{"compound": "Cu(100) (clean surface)", "system": "ordered monolayer of the thiol C2H6S (R-SH → RS* + ½ H2, R = ethyl), 3.94 molecules per nm², 1 per cell", "method": "r2SCAN+rVV10 on rev-vdW-DF2 geometries", "remark": "this kind of calculation missed its lab check; without the metal adatoms that real thiolates bind; such changes were mostly too negative", "change in work function on coating [eV]": -1.89}
{"compound": "bare (0001) surface of α-Al2O3", "system": "ordered monolayer of the phosphonic acid C10H6F17O3P (R-PO(OH)2 → RPO3H* + H*, R = 1H,1H,2H,2H-perfluorodecyl, H* on a surface anion), 2.56 molecules per nm², 1 per cell", "method": "r2SCAN+rVV10 on rev-vdW-DF2 geometries", "remark": "this kind of calculation missed its lab check; such changes were mostly too negative; protons moved, so the layer isn't quite the equation's product; includes a rearrangement of the surface", "change in work function on coating (the step in the vacuum level, with no band bending) [eV]": 1.48}
{"compound": "HfO2(-111) (monoclinic, clean surface)", "system": "ordered monolayer of the carboxylic acid C3H6O2 (R-COOH → RCOO* + H*, R = ethyl, H* on a surface anion), 4.58 molecules per nm², 2 per cell", "method": "rev-vdW-DF2", "remark": "this kind of calculation missed its lab check; such changes were mostly too negative", "change in work function on coating (the step in the vacuum level, with no band bending) [eV]": -1.54}
{"compound": "Ru(0001) (clean surface)", "system": "ordered monolayer of the alcohol C4H10O (R-OH → RO* + ½ H2, R = butyl), 3.97 molecules per nm², 1 per cell", "method": "optB88-vdW on rev-vdW-DF2 geometries", "remark": "this kind of calculation missed its lab check; such changes were mostly too negative; noisy by about 0.05 eV", "change in work function on coating [eV]": -1.92}
{"compound": "bare Au(111)", "system": "ordered monolayer of the carboxylic acid C9H18O2 (R-COOH → RCOO* + ½ H2, R = octyl), 4.58 molecules per nm², 1 per cell", "method": "BEEF-vdW on rev-vdW-DF2 geometries", "remark": "this kind of calculation missed its lab check; such changes were mostly too negative; without the herringbone reconstruction", "change in work function on coating [eV]": -0.62}
{"compound": "α-cristobalite SiO2(101) slab with a single-silanol surface coverage of 4.9 per nm²", "system": "ordered monolayer of the aminosilane C16H21NSi (O-H* + R-SiMe2(NMe2) → O-SiMe2R* + HNMe2, R = biphenyl-4-yl), 2.45 molecules per nm², 2 per cell", "method": "rev-vdW-DF2", "remark": "this kind of calculation missed its lab check; such changes were mostly too negative", "change in work function on coating (the step in the vacuum level, with no band bending) [eV]": -0.69}
{"compound": "Mo(110) (clean surface)", "system": "ordered monolayer of the thiol C4H10S (R-SH → RS* + ½ H2, R = butyl), 3.58 molecules per nm², 1 per cell", "method": "rev-vdW-DF2", "remark": "this kind of calculation missed its lab check; such changes were mostly too negative", "change in work function on coating [eV]": -1.55}
{"compound": "bare anatase TiO2(101) slab", "system": "ordered monolayer of the carboxylic acid C7H6O2 (R-COOH → RCOO* + H*, R = phenyl, H* on a surface anion), 3.45 molecules per nm², 2 per cell", "method": "r2SCAN+rVV10 on rev-vdW-DF2 geometries", "remark": "this kind of calculation missed its lab check; such changes were mostly too negative", "change in work function on coating (the step in the vacuum level, with no band bending) [eV]": -1.52}
{"compound": "bare Cu2O(111)", "system": "ordered monolayer of the alcohol C10H5F17O (R-OH → RO* + H*, R = 1H,1H,2H,2H-perfluorodecyl, H* on a surface anion), 1.61 molecules per nm², 1 per cell", "method": "BEEF-vdW on rev-vdW-DF2 geometries", "remark": "this kind of calculation missed its lab check; such changes were mostly too negative; a non-stoichiometric surface may be more stable; protons moved, so the layer isn't quite the equation's product; includes a rearrangement of the surface; the reference surface relaxed to a lower form", "change in work function on coating (the step in the vacuum level, with no band bending) [eV]": -1.00}
{"compound": "bare Ta(110)", "system": "ordered monolayer of the phosphonic acid C8H19O3P (R-PO(OH)2 → RPO3H* + ½ H2, R = octyl), 3.72 molecules per nm², 2 per cell", "method": "rev-vdW-DF2", "remark": "this kind of calculation missed its lab check; such changes were mostly too negative", "change in work function on coating [eV]": -2.50}